First-principles data

| crystal | symmetry | case | method | remark | substitution energy [eV] |
|---|---|---|---|---|---|
| La2BiSbTe2 | P-4m2 | Pb substituting for Bi, 1 in 4 | DFT (LDA) | doubtful: it includes the strain energy of another functional's geometry | 0.5 |
| stannite Ag2CdSnSe4 | - | P(Se) center, 1 in 20 | PET-OMat-S+D3(BJ) (machine-learned potential) | - | 1.2 |
| In4Ga2N5As | P1 | Pb(Ga) center (4-fold site), 1 in 4 | PET-OMAD-S (machine-learned potential) | - | 1.7 |
| YSi3 | I4/mmm | Cd(Y) center (site 2 of 2), 1 in 8 | hybrid DFT (HSE06) | doubtful | 3.4 |
| Ag5Cu4 | C2/m | Pt(Ag) center (site 2 of 3), 1 in 20 | BEEF-vdW | doubtful: it includes the strain energy of another functional's geometry | -0.4 |
| chalcopyrite CdSnP2 | I-42d | Mn(Cd) center, 1 in 8 | DFT (r2SCAN) | - | -0.3 |
| Ti5Ge3 | P-31m | Sb substituting for Ge, 1 in 18 | DFT (PBEsol) | - | 0.7 |
| zinc-blende ZnS | F-43m | Sc(Zn) center, 1 in 27 | DFT (PBEsol) | doubtful | -0.5 |
| Ba5Nb4O15 | P-3m1 | Sn substituting for Nb (6-fold site), 1 in 4 | DFT (PBEsol) | - | 6.0 |
| In8P7As | Pmmm | Sn(In) center (site 1 of 4), 1 in 16 | hybrid DFT (HSE06) | - | 0.0 |
| InGa2 | Fd-3m | Sn substituting for Ga, 1 in 16 | hybrid DFT (HSE06) | doubtful | 0.1 |
| MgLa2SnO6 | R-3 | Zr(La) center, 1 in 6 | DFT (r2SCAN) | - | 2.7 |